Task: estimate the HSE12s result for substitutional Ti on the vanadium site (Ti_{V}) in V2MoMn in Fm-3m (12.5% Ti).
Answer: density of electronic states g(E) within roughly 0.4 eV on either side of the Fermi level 0.667 states/eV per atom

Task: estimate the GGA-PBEsol result for substitutional Nb on the Ta site (Nb_{Ta}) in TaCoNiAl in F-43m (1 in 8) (remark: doubtful).
Answer: density of electronic states g(E) within roughly 0.4 eV on either side of the Fermi level 0.835 states/eV per atom and maximum site-projected spin moment 0.506 Bohr magnetons

Task: estimate the r²SCAN result for Ag2CuSn in Pm (remark: doubtful).
Answer: density of electronic states g(E) within roughly 0.4 eV on either side of the Fermi level 0.242 states/eV per atom

Q: What does MS-PBEl give for NiAg2Ir4 in Cm?
A: The density of electronic states g(E) within roughly 0.4 eV on either side of the Fermi level is 1.140 states/eV per atom.